Simulation summary

Zr2FePtBi2 [I-42d]; r2SCAN meta-GGA; √⟨u_c²⟩ of Bi at 298 K 0.069 Å; √⟨u_⊥c²⟩ of Bi at 298 K 0.069 Å
MgBeSi2As4 [I-4]; r2SCAN meta-GGA; √⟨u_c²⟩ of As at 298 K 0.085 Å; √⟨u_⊥c²⟩ of As at 298 K 0.085 Å
orthorhombic Cs2CuCl4 (cesium tetrachlorocuprate(II)) [Pnma]; r2SCAN+rVV10; rms displacement u_rms of Cl along [100] at T = 298 K 0.181 Å; square root of the b-axis mean-square displacement of Cl at 298 K 0.205 Å; √⟨u_c²⟩ of Cl at 298 K 0.201 Å
hexagonal Li2TaNbO4 [P-6m2]; r2SCAN meta-GGA; √⟨u_c²⟩ of Li at 298 K 0.099 Å; √⟨u_⊥c²⟩ of Li at 298 K 0.118 Å; √⟨u_c²⟩ of Ta at 298 K 0.047 Å; √⟨u_⊥c²⟩ of Ta at 298 K 0.041 Å; √⟨u_c²⟩ of Nb at 298 K 0.049 Å; √⟨u_⊥c²⟩ of Nb at 298 K 0.043 Å
β-tantalum oxynitride; r2SCAN meta-GGA; rms displacement u_rms of Ta along [100] at T = 298 K 0.046 Å; square root of the b-axis mean-square displacement of Ta at 298 K 0.045 Å; √⟨u_c²⟩ of Ta at 298 K 0.046 Å; rms displacement u_rms of O along [100] at T = 298 K 0.061 Å; square root of the b-axis mean-square displacement of O at 298 K 0.071 Å; √⟨u_c²⟩ of O at 298 K 0.070 Å
monoclinic MnBO3 [C2/c]; r2SCAN+U; rms displacement u_rms of Mn along [100] at T = 298 K 0.066 Å; square root of the b-axis mean-square displacement of Mn at 298 K 0.056 Å; √⟨u_c²⟩ of Mn at 298 K 0.070 Å; rms displacement u_rms of B along [100] at T = 298 K 0.069 Å; square root of the b-axis mean-square displacement of B at 298 K 0.060 Å; √⟨u_c²⟩ of B at 298 K 0.076 Å
FeB-type LaCu; r2SCAN meta-GGA; rms displacement u_rms of La along [100] at T = 298 K 0.121 Å; square root of the b-axis mean-square displacement of La at 298 K 0.109 Å; √⟨u_c²⟩ of La at 298 K 0.121 Å; rms displacement u_rms of Cu along [100] at T = 298 K 0.132 Å; square root of the b-axis mean-square displacement of Cu at 298 K 0.113 Å; √⟨u_c²⟩ of Cu at 298 K 0.127 Å
trigonal K3U2ZrO9 [P3m1]; r2SCAN+U; √⟨u_c²⟩ of K at 298 K 0.111 Å; √⟨u_⊥c²⟩ of K at 298 K 0.110 Å; √⟨u_c²⟩ of U at 298 K 0.050 Å; √⟨u_⊥c²⟩ of U at 298 K 0.051 Å; √⟨u_c²⟩ of Zr at 298 K 0.058 Å; √⟨u_⊥c²⟩ of Zr at 298 K 0.057 Å
hexagonal YNi3AuB [P6/mmm]; r2SCAN meta-GGA; √⟨u_c²⟩ of Y at 298 K 0.106 Å; √⟨u_⊥c²⟩ of Y at 298 K 0.079 Å; √⟨u_c²⟩ of Ni at 298 K 0.070 Å; √⟨u_⊥c²⟩ of Ni at 298 K 0.077 Å; √⟨u_c²⟩ of Au at 298 K 0.065 Å; √⟨u_⊥c²⟩ of Au at 298 K 0.074 Å
tetragonal RbLiZn2O3 [P4_2/mnm]; r2SCAN meta-GGA; √⟨u_c²⟩ of O at 298 K 0.083 Å; √⟨u_⊥c²⟩ of O at 298 K 0.091 Å
beta-Gd2B4O9; r2SCAN meta-GGA; rms displacement u_rms of Gd along [100] at T = 298 K 0.064 Å; square root of the b-axis mean-square displacement of Gd at 298 K 0.062 Å; √⟨u_c²⟩ of Gd at 298 K 0.059 Å; rms displacement u_rms of B along [100] at T = 298 K 0.062 Å; square root of the b-axis mean-square displacement of B at 298 K 0.064 Å; √⟨u_c²⟩ of B at 298 K 0.063 Å
orthorhombic CuHg2InS4 [Pmn2_1]; r2SCAN meta-GGA; rms displacement u_rms of Cu along [100] at T = 298 K 0.141 Å; square root of the b-axis mean-square displacement of Cu at 298 K 0.135 Å; √⟨u_c²⟩ of Cu at 298 K 0.137 Å; rms displacement u_rms of Hg along [100] at T = 298 K 0.163 Å; square root of the b-axis mean-square displacement of Hg at 298 K 0.157 Å; √⟨u_c²⟩ of Hg at 298 K 0.160 Å
Mg(HSeO3)2 [P21/c]; r2SCAN meta-GGA; rms displacement u_rms of Se along [100] at T = 298 K 0.099 Å; square root of the b-axis mean-square displacement of Se at 298 K 0.109 Å; √⟨u_c²⟩ of Se at 298 K 0.100 Å; rms displacement u_rms of O along [100] at T = 298 K 0.119 Å; square root of the b-axis mean-square displacement of O at 298 K 0.129 Å; √⟨u_c²⟩ of O at 298 K 0.124 Å
trigonal Ca10(PO4)6S [P-3]; r2SCAN meta-GGA; √⟨u_c²⟩ of Ca at 298 K 0.082 Å; √⟨u_⊥c²⟩ of Ca at 298 K 0.097 Å; √⟨u_c²⟩ of P at 298 K 0.072 Å; √⟨u_⊥c²⟩ of P at 298 K 0.074 Å; √⟨u_c²⟩ of O at 298 K 0.104 Å; √⟨u_⊥c²⟩ of O at 298 K 0.110 Å
monoclinic SrLaZnRuO6 [Pc]; r2SCAN meta-GGA; rms displacement u_rms of Zn along [100] at T = 298 K 0.077 Å; square root of the b-axis mean-square displacement of Zn at 298 K 0.076 Å; √⟨u_c²⟩ of Zn at 298 K 0.079 Å; rms displacement u_rms of Ru along [100] at T = 298 K 0.059 Å; square root of the b-axis mean-square displacement of Ru at 298 K 0.059 Å; √⟨u_c²⟩ of Ru at 298 K 0.062 Å
monoclinic Ca5Mn4O9 [Cm]; r2SCAN+U; rms displacement u_rms of O along [100] at T = 298 K 0.080 Å; square root of the b-axis mean-square displacement of O at 298 K 0.081 Å; √⟨u_c²⟩ of O at 298 K 0.079 Å